Computed values

[r²SCAN+SOC] Ca2TiSnSi2O10 in P-1, #2, conduction electrons (remark: The electrons are so heavy that they may hop rather than move in bands, which the calculation assumes): thermopower at 300 K for a doping level of 1e+18 cm⁻³ = -756 uV/K, thermopower at 300 K for a doping level of 1e+19 cm⁻³ = -558 uV/K, thermopower at 300 K for a doping level of 1e+20 cm⁻³ = -359 uV/K, thermopower at 300 K for a doping level of 1e+21 cm⁻³ = -152 uV/K
[HSE06+SOC] cubic Ag2O in Pn-3m, holes: thermopower at 300 K for a doping level of 1e+18 cm⁻³ = 439 uV/K, thermopower at 300 K for a doping level of 1e+19 cm⁻³ = 249 uV/K, thermopower at 300 K for a doping level of 1e+20 cm⁻³ = 107 uV/K, thermopower at 300 K for a doping level of 1e+21 cm⁻³ = 67 uV/K
[HSE06+SOC] AgBi4F13 in I-4, #82, conduction electrons (remark: The electrons are so heavy that they may hop rather than move in bands, which the calculation assumes): thermopower at 300 K for a doping level of 1e+18 cm⁻³ = -748 uV/K, thermopower at 300 K for a doping level of 1e+19 cm⁻³ = -550 uV/K, thermopower at 300 K for a doping level of 1e+20 cm⁻³ = -351 uV/K, thermopower at 300 K for a doping level of 1e+21 cm⁻³ = -153 uV/K
[r²SCAN+SOC] BaPtAs in P2_13, #198, conduction electrons (remark: The undoped crystal's own electrons and holes change the coefficient by 10 μV/K or more up to 10²¹ per cm³ at 300 K, up to 10²¹ at 600 K and up to 10²¹ at 900 K, and the second set's often at heavier doping and lower temperature too. Those values, of which some even have their sign reversed, hang on the overlap, and on giving electrons and holes the same relaxation time. r2SCAN can close a real gap. HSE06 gives these bands no gap): thermopower at 300 K for a doping level of 1e+18 cm⁻³ = 22 uV/K, thermopower at 300 K for a doping level of 1e+19 cm⁻³ = 21 uV/K, thermopower at 300 K for a doping level of 1e+20 cm⁻³ = 18 uV/K, thermopower at 300 K for a doping level of 1e+21 cm⁻³ = -28 uV/K
[r²SCAN+SOC] SrZr4(AsO4)6 in R-3, #148, mobile holes (h⁺) (remark: The holes are so heavy that they may hop rather than move in bands, which the calculation assumes): thermopower at 300 K for a doping level of 1e+18 cm⁻³ = 782 uV/K, thermopower at 300 K for a doping level of 1e+19 cm⁻³ = 584 uV/K, thermopower at 300 K for a doping level of 1e+20 cm⁻³ = 385 uV/K, thermopower at 300 K for a doping level of 1e+21 cm⁻³ = 182 uV/K
[r²SCAN+SOC] body-centered orthorhombic beryllium hydride, conduction electrons: thermopower at 300 K for a doping level of 1e+18 cm⁻³ = -463 uV/K, thermopower at 300 K for a doping level of 1e+19 cm⁻³ = -268 uV/K, thermopower at 300 K for a doping level of 1e+20 cm⁻³ = -103 uV/K, thermopower at 300 K for a doping level of 1e+21 cm⁻³ = -45 uV/K
[HSE06+SOC] PdP2 in C2/c, electrons: thermopower at 300 K for a doping level of 1e+18 cm⁻³ = -412 uV/K, thermopower at 300 K for a doping level of 1e+19 cm⁻³ = -224 uV/K, thermopower at 300 K for a doping level of 1e+20 cm⁻³ = -91 uV/K, thermopower at 300 K for a doping level of 1e+21 cm⁻³ = -40 uV/K
[r²SCAN+SOC] IrAsS in Pca21, holes: thermopower at 300 K for a doping level of 1e+18 cm⁻³ = 648 uV/K, thermopower at 300 K for a doping level of 1e+19 cm⁻³ = 450 uV/K, thermopower at 300 K for a doping level of 1e+20 cm⁻³ = 262 uV/K, thermopower at 300 K for a doping level of 1e+21 cm⁻³ = 112 uV/K
[r²SCAN+SOC] Ag3Sc(AsO4)2 in C2/m, #12, conduction electrons: thermopower at 300 K for a doping level of 1e+18 cm⁻³ = -374 uV/K, thermopower at 300 K for a doping level of 1e+19 cm⁻³ = -186 uV/K, thermopower at 300 K for a doping level of 1e+20 cm⁻³ = -56 uV/K
[HSE06+SOC] C4H14CaN2O7 in P-1, #2, conduction electrons: thermopower at 300 K for a doping level of 1e+18 cm⁻³ = -665 uV/K, thermopower at 300 K for a doping level of 1e+19 cm⁻³ = -467 uV/K, thermopower at 300 K for a doping level of 1e+20 cm⁻³ = -269 uV/K, thermopower at 300 K for a doping level of 1e+21 cm⁻³ = -72 uV/K
[HSE06+SOC] Cd2GeAs4 in Pnma, #62, mobile holes (h⁺): thermopower at 300 K for a doping level of 1e+18 cm⁻³ = 403 uV/K, thermopower at 300 K for a doping level of 1e+19 cm⁻³ = 211 uV/K, thermopower at 300 K for a doping level of 1e+20 cm⁻³ = 71 uV/K, thermopower at 300 K for a doping level of 1e+21 cm⁻³ = 38 uV/K
[r²SCAN+SOC] KTaB2O6 in Pmn2_1, #31, mobile holes (h⁺): thermopower at 300 K for a doping level of 1e+18 cm⁻³ = 716 uV/K, thermopower at 300 K for a doping level of 1e+19 cm⁻³ = 518 uV/K, thermopower at 300 K for a doping level of 1e+20 cm⁻³ = 320 uV/K, thermopower at 300 K for a doping level of 1e+21 cm⁻³ = 128 uV/K
[r²SCAN+SOC] CuPtPS2 in Cmc2_1, #36, mobile holes (h⁺) (remark: The undoped crystal's own electrons and holes change the coefficient by 10 μV/K or more up to 10¹⁹ per cm³ at 300 K, up to 10¹⁹ at 600 K and up to 10²⁰ at 900 K, and the second set's often at heavier doping and lower temperature too. Those values, of which some even have their sign reversed, hang on the gap, and on giving electrons and holes the same relaxation time. r2SCAN usually makes a gap too narrow. HSE06 gives these bands a gap of 0.71 eV): thermopower at 300 K for a doping level of 1e+18 cm⁻³ = 81 uV/K, thermopower at 300 K for a doping level of 1e+19 cm⁻³ = 212 uV/K, thermopower at 300 K for a doping level of 1e+20 cm⁻³ = 75 uV/K, thermopower at 300 K for a doping level of 1e+21 cm⁻³ = 31 uV/K
[HSE06+SOC] K3Na2LiTeO6 in Cc, electrons: thermopower at 300 K for a doping level of 1e+18 cm⁻³ = -391 uV/K, thermopower at 300 K for a doping level of 1e+19 cm⁻³ = -202 uV/K, thermopower at 300 K for a doping level of 1e+20 cm⁻³ = -63 uV/K
[HSE06+SOC] SrYCuTe2Se in Cmcm, electrons: thermopower at 300 K for a doping level of 1e+18 cm⁻³ = -402 uV/K, thermopower at 300 K for a doping level of 1e+19 cm⁻³ = -212 uV/K, thermopower at 300 K for a doping level of 1e+20 cm⁻³ = -68 uV/K
[HSE06+SOC] Ag2SiS3 in P2_1/c, #14, mobile holes (h⁺): thermopower at 300 K for a doping level of 1e+18 cm⁻³ = 619 uV/K, thermopower at 300 K for a doping level of 1e+19 cm⁻³ = 421 uV/K, thermopower at 300 K for a doping level of 1e+20 cm⁻³ = 229 uV/K, thermopower at 300 K for a doping level of 1e+21 cm⁻³ = 78 uV/K